## Ni2GeSi (space group Pmn21, #31), under biaxial strain of -2% in the (010) plane
DFT-PBEsol results
longest Ni bond length in the first coordination shell: 2.934 Å
lattice strain Δd/d_0 of the (010) planes: 2.454 %

## Rh2Co4Ni (space group Imm2, #44), under biaxial strain of -0.8% in the (100) plane
DFT-PBE results
longest Ni bond length in the first coordination shell: 2.754 Å
lattice strain Δd/d_0 of the (100) planes: 0.583 %

## CoNi3Si8 (space group Cmmm)
DFT-PBEsol results
longest Ni bond length in the first coordination shell: 2.338 Å

## CoNiB2 (space group P21/m), -2.4% uniaxial strain along [001]
DFT-PBEsol results
longest Ni bond length in the first coordination shell: 2.167 Å
mean transverse normal strain: 0.737 %

## Pd2NiPtGe4 (space group Pm, #6), under biaxial strain of +1.5% in the (100) plane
DFT-PBEsol results
longest Ni bond length in the first coordination shell: 2.554 Å
lattice strain Δd/d_0 of the (100) planes: -1.536 %

## W2PtNi (space group Pmmm, #47), under biaxial strain of +0.5% in the (001) plane
DFT-PBE results
longest Ni bond length in the first coordination shell: 2.739 Å
lattice strain Δd/d_0 of the (001) planes: -0.335 %

## Mg4Ni3 (space group C2/m, #12), under biaxial strain of -1.5% in the (001) plane
DFT-PBEsol results
longest Ni bond length in the first coordination shell: 2.691 Å
lattice strain Δd/d_0 of the (001) planes: 1.935 %

## NiCu (space group Pmmn, #59), under biaxial strain of +1.5% in the (001) plane
DFT-PBEsol results
longest Ni bond length in the first coordination shell: 2.565 Å
lattice strain Δd/d_0 of the (001) planes: -1.375 %

## Ru3Ni (space group Cmc21, #36), -3% axial strain in the [001] direction
DFT-PBE results
longest Ni bond length in the first coordination shell: 2.723 Å
mean transverse normal strain: 0.836 %

## PdNi7Si8 (space group Cm, #8), under biaxial strain of -1% in the (001) plane
DFT-PBEsol results
longest Ni bond length in the first coordination shell: 2.733 Å
lattice strain Δd/d_0 of the (001) planes: 1.057 %

## orthorhombic NiGe, at a pressure of 9 GPa
DFT-PBE results
longest Ni bond length in the first coordination shell: 2.754 Å
relative volume variation: -5.702 %

## RuCoNiSi6 (space group Imm2)
DFT (LDA) results
longest Ni bond length in the first coordination shell: 2.335 Å

## Ag5NiSn2 (space group Pmm2), -1% uniaxial strain along [100]
DFT (LDA) results
longest Ni bond length in the first coordination shell: 2.963 Å
mean transverse normal strain: 0.388 %

## Fe3Pt6Ni2Ag (space group C2/m, #12), under biaxial strain of +1.2% in the (010) plane
DFT-PBE results
longest Ni bond length in the first coordination shell: 2.831 Å
lattice strain Δd/d_0 of the (010) planes: -0.899 %

## Ni8GeSi3 (space group Pm, #6), -2.4% axial strain in the [001] direction
DFT-PBE results
longest Ni bond length in the first coordination shell: 2.917 Å
mean transverse normal strain: 1.054 %

## IrPt2Ni5Si8 (space group Pm), +1.2% biaxial strain in the (001) plane
DFT-PBEsol results
longest Ni bond length in the first coordination shell: 2.803 Å
lattice strain Δd/d_0 of the (001) planes: -0.816 %